DFT results

Q: What does rev-vdW-DF2 give for the Ru(0001) slab with a single Nb-for-Ru substitution at 2.1 Å depth?
A: The h_Nb above the clean-surface top atomic plane is -2.00 Å, the Nb offset from the lattice site is 0.06 Å, the d_min(Nb–Ru) is 2.60 Å, the Bader charge of the niobium atom is 1.24 e and the largest atomic displacement in the host lattice is 0.07 Å.

Task: estimate the TASK on r2SCAN geometries result for CdTe (F-43m) with Li on 3.12% of the Cd sites (4.5×10²⁰ cm⁻³) (periodic array of neutral dopants, at the undoped r2SCAN+rVV10 lattice, no spin-orbit coupling) (remark: the same calculation in HSE06 missed its lab check).
Answer: band-filling shift of the absorption edge for as many holes in the rigid bands of the dopant-free host 0.241 eV, hole optical mass from rigid-band filling of the pure host to the same carrier concentration 0.619 m_e and unscreened plasma frequency ħω_p (rigid-band model of the undoped host, same hole density) 1.00 eV

Q: What does r2SCAN give for cubic nickel monoaluminide (space group Pm-3m) (under (001)[100] shear, all other stress components relaxed) (remark: not checked against measurements; approximate; only a few wavevectors were tested)?
A: The true stress at the onset of the first instability (soft phonon mode) is 20.1 GPa and the engineering shear strain γ at first instability is 18.1 %.

Q: What does RPBE//rev-vdW-DF2 give for the reaction SiHOC(CH3)(CHC(CH3)(O))* → SiOC(CH3)(CHC(CH3)(O))* + H* on Sc/Si-terminated ScSi(010) (axes c < a < b) (remark: the barrier may be too low, as DFT didn't follow the whole path)?
A: The forward activation barrier from the adsorbed reactant is 0.81 eV.

Task: estimate the r2SCAN with a full core hole result for an O atom (neighbours Ga at 1.82 Å (which has 4 O), Ga at 1.84 Å (4 O), Ga at 1.98 Å (5 O)) in amorphous Ga-Zn oxide (Ga:Zn = 5:1) (defect-free, quenched sample 1, 1 eV broadening, energy scale calibrated to ZnO's measured peak) (remark: not checked against measurements; a learned potential made the glass).
Answer: σ_peak (O K-edge absorption, 1st of 4 peaks) 1.02 Mb, absolute height of the 2nd of 4 peaks in the oxygen K-edge absorption spectrum 0.94 Mb, O K-edge XANES peak cross-section (peak 3 of 4) 0.97 Mb and maximum cross-section of the 4th of 4 peaks in the O K-edge absorption spectrum 0.78 Mb

Q: What does RPBE//rev-vdW-DF2 give for the reaction Ti(N(CH3)2)3Cp(NH)* → Ti(HN(CH3)2)(N(CH3)2)2CpN* on N/Ti-terminated TiN(100) (remark: only an estimate, as no saddle converged; further bonds break past the saddle)?
A: The forward activation barrier from the adsorbed reactant is 0.91 eV.

Q: What does rev-vdW-DF2 give for 4-atom Ni cluster on the clean buckled-dimer Si(100)-p(2×2) surface (lowest-energy structure found, unreacted with the surface) (remark: the same calculation in r2SCAN+rVV10 missed its lab check; an atom lies within the surface; the lowest form lies wholly beneath the top layer; rests on an intact structure that is metastable against reacting with the surface; the flat form may be barely stable, or a saddle; the flat form isn't level)?
A: The E_f/atom, referenced to the bulk metal is 0.01 eV.

Task: estimate the r2SCAN+rVV10 result for the band of the antisymmetric Si-C stretch of CH3 bonded to Si (mixed with the Al-O stretch of OH bonded to two Al; rock of CH3 bonded to Si; 2 modes per cell) at the reacting site before the step O-SiMe3* + ZnEt2 → O-ZnEt* + SiMe3Et (earlier: SiMe3(NMe2) binds at O-H and loses NMe2 as HNMe2) on hydroxylated α-Al2O3(0001) slab bearing 15.3 bridging OH per square nanometer of surface (in-plane cell area of 1.4 nm²) (remark: such values missed their lab check in r2SCAN+rVV10).
Answer: intensity-weighted mean harmonic frequency 666 cm^-1